Q: What does r2SCAN+rVV10 give for monoclinic C3H16N6O2S3 (C2/c)?
A: The bulk modulus B0 is 18 GPa.

Q: What does r2SCAN give for Sc5MnRh6 (Immm)?
A: The bulk modulus B0 is 153 GPa.

Task: estimate the r2SCAN+U result for rhombohedral ZnCr2TiO6 (R3).
Answer: bulk modulus B0 213 GPa

Q: What does r2SCAN give for rhombohedral Ba2CaMg9 (R-3m)?
A: The bulk modulus B0 is 27 GPa.

Task: estimate the r2SCAN result for tetragonal V3MoRu2 (P4/mmm).
Answer: bulk modulus B0 255 GPa

Q: What does r2SCAN give for hexagonal Hf6IrIn2 (P-62m)?
A: The bulk modulus B0 is 123 GPa.

Q: What does r2SCAN+rVV10 give for monoclinic Nb2RhS6 (C2/m)?
A: The bulk modulus B0 is 49 GPa.

Task: estimate the r2SCAN result for NiCr2Se4 (C2/m).
Answer: bulk modulus B0 69 GPa